DFT results

When Pb2Ge3 [R3m] is calculated with r²SCAN-L, the electronic DOS in a window of about ±0.2 eV centered on the Fermi energy is 0.159 states/eV per atom.
We ran DFT (r2SCAN) on the calcium silver cadmium silicide CaAgCdSi$_{2}$ [I$\bar{4}$m2, #119] and found that its electronic DOS in a window of about ±0.2 eV centered on the Fermi energy is 0.172 states/eV per atom.
We ran DFT-PBEsol on the Ti-V-Ga compound TiV$_{6}$Ga [Amm2, #38] (using the TiNb$_{6}$Ga cell parameters) and found that its electronic DOS in a window of about ±0.2 eV centered on the Fermi energy is 1.530 states/eV per atom.
We ran DFT (r2SCAN) on Nb$_{4}$CN [I$\bar{4}$m2, #119] and found that its electronic DOS in a window of about ±0.2 eV centered on the Fermi energy is 0.744 states/eV per atom, its free-carrier plasma energy averaged over all directions is 3.353 eV, its ħω_p,ab is 3.803 eV, its ħω_p,c is 2.192 eV, its direction-averaged ρλ is 12.31 10⁻¹⁶ Ω m² and its in-plane ρλ product is 9.792 10⁻¹⁶ Ω m².